First-principles data

Task: estimate the HSE06 + spin-orbit coupling result for electrons in the conduction band of La<sub>2</sub>O<sub>2</sub>(O<sub>2</sub>) [C2/m, No. 12].
Answer: maximum power factor divided by relaxation time at room temperature 8.7 ×10¹⁰ W/(m K² s), maximum power factor divided by relaxation time at 600 K 31 ×10¹⁰ W/(m K² s) and maximum power factor divided by relaxation time at 900 K 52 ×10¹⁰ W/(m K² s)